First-principles data

BaZnTiSe4 [P4/nbm, tetragonal] by r2SCAN with spin–orbit coupling -> valence-band spin splitting 0.00 meV, linear-in-k valence-band spin-splitting parameter 0.00 eV Å, spin-orbit-induced spin splitting in the conduction band 0.00 meV, conduction-band spin-splitting constant α 0.00 eV Å
C15 ZrFe2 [Fd-3m, cubic] by r²SCAN -> real part ε_1 of the complex permittivity for 633 nm light -1.5, dielectric loss factor ε″ at 633 nm wavelength 28